When PuVCl6 (C2/m) is calculated with r2SCAN+U+rVV10, the states at the Fermi level per eV per atom of its element (Pu 6d) is 0.024, the states at the Fermi level per eV per atom of its element (Pu 5f) is 2.68, the states at the Fermi level per eV per atom of its element (V 3d) is 1.33 and the states at the Fermi level per eV per atom of its element (Cl 3p) is 0.043. We ran r²SCAN on monoclinic LaYFe₂Si₄ (Pm, no. 6) and found that its states at the Fermi level per eV per atom of its element (La 5d) is 0.39, its states at the Fermi level per eV per atom of its element (La 4f) is 0.070, its states at the Fermi level per eV per atom of its element (Y 4d) is 0.39, its states at the Fermi level per eV per atom of its element (Fe 3d) is 0.68 and its states at the Fermi level per eV per atom of its element (Si 3p) is 0.15. When rhombohedral Pd₁₂Au₆Sb (R3̄, no. 148) is calculated with r²SCAN, the states at the Fermi level per eV per atom of its element (Pd 4d) is 0.68, the states at the Fermi level per eV per atom of its element (Au 5d) is 0.14, the states at the Fermi level per eV per atom of its element (Sb 5s) is 0.14 and the states at the Fermi level per eV per atom of its element (Sb 5p) is 0.39. We ran r²SCAN on tetragonal ScTi₂Ta (P4/mmm, no. 123) and found that its states at the Fermi level per eV per atom of its element (Sc 3d) is 0.82, its states at the Fermi level per eV per atom of its element (Ti 3d) is 1.12 and its states at the Fermi level per eV per atom of its element (Ta 5d) is 0.47. When orthorhombic NbV₄W₃ (Pmmm, no. 47) is calculated with r²SCAN, the states at the Fermi level per eV per atom of its element (Nb 4d) is 0.99, the states at the Fermi level per eV per atom of its element (V 3d) is 1.13 and the states at the Fermi level per eV per atom of its element (W 5d) is 0.66. We ran r²SCAN on tetragonal Y₃InO (P4/nmm, no. 129) and found that its states at the Fermi level per eV per atom of its element (Y 4d) is 0.39, its states at the Fermi level per eV per atom of its element (In 5s) is 0.011, its states at the Fermi level per eV per atom of its element (In 5p) is 0.21 and its states at the Fermi level per eV per atom of its element (O 2p) is 0.033. We ran r²SCAN on monoclinic La₄RuPt (C2/c, no. 15) and found that its states at the Fermi level per eV per atom of its element (La 5d) is 0.99, its states at the Fermi level per eV per atom of its element (La 4f) is 0.091, its states at the Fermi level per eV per atom of its element (Ru 4d) is 0.25 and its states at the Fermi level per eV per atom of its element (Pt 5d) is 0.085. When orthorhombic YNb₂N₄ (Cmcm, no. 63) is calculated with r²SCAN, the states at the Fermi level per eV per atom of its element (Y 4d) is 0.024, the states at the Fermi level per eV per atom of its element (Nb 4d) is 0.44 and the states at the Fermi level per eV per atom of its element (N 2p) is 0.070.